Simulation summary

* Ni5CoS8 [F-43m]: SCAN+rVV10 DOS within ~0.4 eV of E_F 0.527 states/eV per atom
* Al7Rh2Ru5 [P2/m], substitutional silicon on the aluminum site (SiAl) (site 3 of 4), 1 in 14: r2SCAN DOS within ~0.4 eV of E_F 0.516 states/eV per atom
* V2Cr2GaSe8 [Imm2], neutral Cr vacancy, 26-atom cell: HSE06 DOS within ~0.4 eV of E_F 0.129 states/eV per atom, spin polarization P close to the Fermi level 81.02 %, net μ_spin per cell 12 μ_B, highest spin magnetic moment among all atomic sites 3.133 μ_B
* In5AgNi2Pd2 [P3m1], neutral missing indium atom (VIn) (site 4 of 5), 30-atom cell: HISS DOS within ~0.4 eV of E_F 0.320 states/eV per atom
* Mn2Pt10AsP [I4/mmm]: LDA DOS within ~0.4 eV of E_F 0.467 states/eV per atom, spin polarization P close to the Fermi level 42.63 %, Voigt–Reuss–Hill shear modulus 85.38 GPa, VRH-averaged elastic modulus E 230.0 GPa, highest Gamma-point phonon wavenumber of the calculated cell 326.2 cm⁻¹, highest spin magnetic moment among all atomic sites 3.808 μ_B
* rhombohedral MnCoLa2O6, substitutional indium on the manganese site (InMn), 1 in 4: r2SCAN DOS within ~0.4 eV of E_F 0.191 states/eV per atom, spin polarization P close to the Fermi level -82.61 %, net μ_spin per cell 22 μ_B, highest spin magnetic moment among all atomic sites 2.811 μ_B
* MoTi4C4N [R-3m], neutral interstitial nitrogen (N_{i}), 40-atom cell: r2SCAN DOS within ~0.4 eV of E_F 0.284 states/eV per atom
* W2N3 [Cm], neutral N vacancy (site 2 of 4), 30-atom cell: vdW-DF2 DOS within ~0.4 eV of E_F 0.206 states/eV per atom
* Fe [Fm-3m], substitutional vanadium impurity, 1 in 27: r2SCAN (remark: doubtful) DOS within ~0.4 eV of E_F 0.758 states/eV per atom, spin polarization P close to the Fermi level -64.38 %, highest spin magnetic moment among all atomic sites 2.807 μ_B
* InPd4La2Ge3 [P-4m2]: HSE06 DOS within ~0.4 eV of E_F 0.459 states/eV per atom
* Pd7NiPt2La2 [C2/m]: r2SCAN DOS within ~0.4 eV of E_F 0.751 states/eV per atom, Voigt–Reuss–Hill shear modulus 53.34 GPa, VRH-averaged elastic modulus E 143.1 GPa, formation energy referenced to the Cmmm phases of LaPtPd4 and LaPtNi4 5.082 meV per atom, Poisson's ratio (Hill) 0.342, polycrystalline longitudinal sound velocity 4.429 km s⁻¹
* Pt5ZrSb [P4/mmm]: HISS DOS within ~0.4 eV of E_F 0.342 states/eV per atom
* ZnPd6La2 [P-3m1], neutral missing lanthanum atom (VLa), 27-atom cell: HSE06 DOS within ~0.4 eV of E_F 0.232 states/eV per atom
* Sr2Au3CuGa4 [C222]: r2SCAN+SOC DOS within ~0.4 eV of E_F 0.435 states/eV per atom
* Ge5Si2C [Cm], neutral germanium on the silicon site (GeSi) (site 2 of 2), 32-atom cell: r2SCAN DOS within ~0.4 eV of E_F 0.055 states/eV per atom
* Bi4InSe7 [P-3m1], neutral missing bismuth atom (VBi) (site 2 of 2), 36-atom cell: r2SCAN+D3(BJ) (remark: doubtful: the average over energy may be far from the value at the Fermi level itself, and can even change the other way) DOS within ~0.4 eV of E_F 0.394 states/eV per atom
* Ga7Ni3 [Im-3m], substitutional platinum on the nickel site (PtNi), 1 in 12: PBEsol DOS within ~0.4 eV of E_F 0.260 states/eV per atom
* CoLa2Ge2 [C2/m], neutral missing lanthanum atom (VLa) (8-fold site), 30-atom cell: r2SCAN+rVV10 DOS within ~0.4 eV of E_F 0.827 states/eV per atom
* In2Ca5 [C2/c], neutral interstitial indium (In_{i}), 28-atom cell: HISS DOS within ~0.4 eV of E_F 0.302 states/eV per atom
* SnIr2LaSb [Cmme]: optB88-vdW DOS within ~0.4 eV of E_F 0.632 states/eV per atom
* Sr2CaPt7Al2 [R-3m], Pb substituting for Al, 25% Pb: HSE06 DOS within ~0.4 eV of E_F 0.296 states/eV per atom
* D022 Al3Nb, substitutional palladium on the niobium site (PdNb), 1 in 9: WC DOS within ~0.4 eV of E_F 0.202 states/eV per atom
* NiRhFeMo [I-4m2], neutral iron on the nickel site (FeNi), 36-atom cell: SOGGA11 DOS within ~0.4 eV of E_F 0.962 states/eV per atom, spin polarization P close to the Fermi level -16.67 %, net μ_spin per cell 21.28 μ_B, highest spin magnetic moment among all atomic sites 2.173 μ_B
* Cr5MnSi2 [P-4m2], neutral Mn vacancy, 32-atom cell: PBEsol DOS within ~0.4 eV of E_F 0.767 states/eV per atom